{"compound": "K3Ce2MgS6", "space_group": "C2/m", "method": "r²SCAN+rVV10", "magnetic moment per atom [μB/atom]": 0.00}
{"compound": "ScLa₂Ca", "space_group": "P4/mmm, tetragonal", "method": "DFT-r2SCAN", "saturation magnetization [T]": 0.045, "degree of spin polarisation at the Fermi energy [%]": 30}
{"compound": "In₃Na₄SbSe₈", "space_group": "R3̄m, rhombohedral", "method": "r²SCAN+rVV10", "E above hull [meV per atom]": 13, "E_coh [eV atom⁻¹]": 3.24, "density [g/cc]": 5.12, "E_form (SOC) [eV atom⁻¹]": -0.932}
{"compound": "Co₃Ge₇", "space_group": "Im3̄m, cubic", "method": "DFT-r2SCAN", "average Bader charge of Co [e]": -0.35, "average Bader charge of Ge [e]": 0.15}
{"compound": "Ti₂CaO₅", "space_group": "Cmcm, orthorhombic", "method": "DFT-r2SCAN", "mean Ca Bader volume [Å^3]": 12.7, "mean Ti Bader volume [Å^3]": 8.0, "mean O Bader volume [Å^3]": 17.6}
{"compound": "PtCu₂Ho₂Ba₃O₁₀", "space_group": "C2/m, monoclinic", "method": "DFT-r2SCAN", "elastic constant C11 [GPa]": 244, "elastic constant C12 [GPa]": 79.6, "elastic constant C13 [GPa]": 90.0, "elastic constant C22 [GPa]": 224, "elastic constant C23 [GPa]": 64.4, "elastic constant C33 [GPa]": 163}
{"compound": "Ir₅CoNb₂", "space_group": "Amm2, orthorhombic", "method": "DFT-r2SCAN", "average Bader charge of Nb [e]": 1.59, "average Bader charge of Co [e]": 0.17, "average Bader charge of Ir [e]": -0.67}
{"compound": "Y₂LaS₃", "space_group": "P3̄m1, trigonal", "method": "DFT-r2SCAN", "luminous transmittance T_lum for a 10 nm thin film [%]": 75, "bandwidth of hyperbolic dispersion [eV]": 0.00, "mean imaginary part of the interband dielectric function from 800 to 2500 nm": 6.2}
{"compound": "C₄H₃KN₂O₄", "space_group": "C2/c, monoclinic", "method": "r²SCAN+rVV10", "effective electron mass at 37° to the c direction [mₑ]": 2.2, "effective electron mass at 37° to the a* axis [mₑ]": 12, "electron m* (∥ b) [mₑ]": 46}
{"compound": "Li5TaO5", "space_group": "C2/c", "method": "r²SCAN shifted to the HSE06 gap", "long-wavelength refractive index": 1.76, "ε_∞": 3.10, "refractive index at a wavelength of 589 nm": 1.79, "long-wavelength refractive-index anisotropy": 0.032, "optical birefringence at 589 nm": 0.035, "Abbe number": 43}
{"compound": "Fe₅MnHf₆", "space_group": "Immm, orthorhombic", "method": "DFT-r2SCAN", "unscreened Drude ħω_p [eV]": 3.98, "minimum unscreened ħω_p over polarizations [eV]": 3.83, "lowest volume plasmon energy E_p [eV]": 16.40, "opaque-surface solar absorptance α_sol [%]": 49, "luminous transmittance T_lum for a 10 nm thin film [%]": 19, "bandwidth of hyperbolic dispersion [eV]": 0.00}
{"compound": "Pd₄MnSr₂Ge₃", "space_group": "P4̄m2, tetragonal", "method": "DFT-r2SCAN", "volume [Å^3/atom]": 19.8}
{"compound": "NaTl2InBr6", "space_group": "R-3", "method": "r²SCAN+rVV10", "V_zz(In) [×10²¹ V/m²]": 0.56, "EFG asymmetry parameter η at the In site": 0.00, "unsigned quadrupole coupling constant (QCC) of In [MHz]": 10.4, "max. NQR freq. (In) [MHz]": 1.73, "V_zz(Br) [×10²¹ V/m²]": 22.8, "EFG asymmetry parameter η at the Br site": 0.00}
{"compound": "Cu₂LaNaP₂", "space_group": "P3̄m1, trigonal", "method": "DFT-r2SCAN", "mean Na Bader volume [Å^3]": 9.0, "mean La Bader volume [Å^3]": 20.4, "mean Cu Bader volume [Å^3]": 16.6, "mean P Bader volume [Å^3]": 25.9}
{"compound": "Sr₆Si₂ON", "space_group": "Fm3̄m, cubic", "method": "r²SCAN+rVV10", "V_zz(N) [×10²¹ V/m²]": 0.00}
{"compound": "Hf4CuZn3", "space_group": "P4/mmm", "method": "DFT-r2SCAN", "volume [Å^3/atom]": 17.4}
{"compound": "InSc₂P", "space_group": "R3̄m, rhombohedral", "method": "DFT-r2SCAN", "remark": "metallic, and in good metals electrons carry most of the heat", "B/G": 1.77, "speed of longitudinal sound waves [km s⁻¹]": 5.35, "speed of sound (transverse waves) [km s⁻¹]": 3.04, "Debye velocity [km s⁻¹]": 3.38, "Debye temperature θ_D [K]": 359, "minimum phonon thermal conductivity [W/m·K]": 0.81}
{"compound": "Ru₅TaHf₂B₂", "space_group": "P4/mbm, tetragonal", "method": "DFT-r2SCAN", "unscreened Drude ħω_p [eV]": 2.73, "minimum unscreened ħω_p over polarizations [eV]": 2.67, "opaque-surface solar absorptance α_sol [%]": 49, "luminous transmittance T_lum for a 10 nm thin film [%]": 14, "bandwidth of hyperbolic dispersion [eV]": 0.00, "mean imaginary part of the interband dielectric function from 800 to 2500 nm": 12}
{"compound": "FeMnN₂", "space_group": "R3m, rhombohedral", "method": "DFT-r2SCAN", "Mn 3d projected DOS at the Fermi level (states/eV per Mn atom)": 0.66, "Fe 3d projected DOS at the Fermi level (states/eV per Fe atom)": 0.38, "N 2p projected DOS at the Fermi level (states/eV per N atom)": 0.20}
{"compound": "InZn₂SbO₆", "space_group": "C2/c, monoclinic", "method": "DFT-r2SCAN", "effective mass of electrons [mₑ]": 0.27}
{"compound": "TaZn5", "space_group": "Cmmm", "method": "DFT-r2SCAN", "elastic constant C11 [GPa]": 199, "elastic constant C12 [GPa]": 107, "elastic constant C13 [GPa]": 63.6, "elastic constant C22 [GPa]": 170, "elastic constant C23 [GPa]": 92.4, "elastic constant C33 [GPa]": 212}
{"compound": "UPd₂K₂S₄", "space_group": "C2/m, monoclinic", "method": "DFT-r2SCAN", "mean K Bader volume [Å^3]": 20.9, "mean Pd Bader volume [Å^3]": 18.4, "mean U Bader volume [Å^3]": 18.5, "mean S Bader volume [Å^3]": 27.2}
{"compound": "IrPd2Zn8", "space_group": "Immm", "method": "DFT-r2SCAN", "volume [Å^3/atom]": 14.3}
{"compound": "PtSr₂TeO₆", "space_group": "C2/m, monoclinic", "method": "DFT-r2SCAN", "E above hull [meV per atom]": 21, "E_coh [eV atom⁻¹]": 4.82, "density [g/cc]": 7.10, "E_form (SOC) [eV atom⁻¹]": -1.957}
{"compound": "PtRh₂Mg₅", "space_group": "Pbam, orthorhombic", "method": "DFT-r2SCAN", "volume [Å^3/atom]": 16.2}
{"compound": "CaFe4Ga8", "space_group": "I4/mmm", "method": "DFT-r2SCAN", "ρλ along the worst axis [×10⁻¹⁶ Ω m²]": 17.6, "transport spin polarisation [%]": 26}
{"compound": "Ru₂RaO₆", "space_group": "P3̄1m, trigonal", "method": "DFT-r2SCAN", "in-plane (ab) electron effective mass [mₑ]": 18, "effective electron mass in the c direction [mₑ]": 3.9}
{"compound": "K2LaNb6Cl18", "space_group": "R-3", "method": "DFT-r2SCAN", "effective density of states at the valence band edge at room temperature [cm⁻³]": 7.7e+20, "ΔE to next VB (same spin) [eV]": 0.79, "absolute energy difference between the majority- and minority-spin VBMs [eV]": 0.84}
{"compound": "PdPtB", "space_group": "Pmn21", "method": "DFT-r2SCAN", "G [GPa]": 46.6, "Young's modulus of elasticity [GPa]": 130, "Poisson coefficient": 0.40, "density [g/cc]": 13.4, "bulk modulus (K) [GPa]": 209, "universal anisotropy factor A_U": 2.7}
{"compound": "Sn₄Pd₂Rh", "space_group": "C2/m, monoclinic", "method": "DFT-r2SCAN", "D(E_F) [per eV per atom]": 0.33}
{"compound": "ScNiBi₂O₆", "space_group": "Pc, monoclinic", "method": "r²SCAN+U shifted to the HSE06 gap", "calculated absorption onset relative to the band gap [eV]": 0.02, "photon energy hν at the 10 per micron onset of direct absorption [eV]": 1.13, "coefficient of direct absorption for 589 nm light [per μm]": 19, "maximum theoretical PV efficiency for a 0.5-micrometer-thick absorber (direct absorption only) [%]": 31.1}
{"compound": "AlFeMnTa", "space_group": "F4̄3m, cubic", "method": "DFT-r2SCAN", "450 nm reflectance [%]": 48, "550 nm reflectance [%]": 47, "633 nm reflectance [%]": 52, "650 nm reflectance [%]": 51}